DFT results

| crystal | space group | case | theory | result |
|---|---|---|---|---|
| monoclinic ordered NbMo0.5W0.5B | No. 6 | - | PET-MAD-S 1.6 (machine-learned potential) | cell volume per atom 12.9 Å³ per atom |
| tetragonal V2S | No. 129 | sheet, 3-layer stack | HSE06+D3(BJ) | work function Φ 4.31 eV |
| tetragonal Ba2Zn3Ga4Sn | No. 115 | neutral missing Ga atom (VGa) (site 2 of 3), 30 atoms/cell | r2SCAN+SOC | near-Fermi-level density of states (DOS, window half-width ≈ 0.4 eV) 0.335 states/eV per atom |
| rhombohedral ZrSe2 (zirconium diselenide) | No. 166 | sheet, 1L | TASK | me* 0.43 mₑ |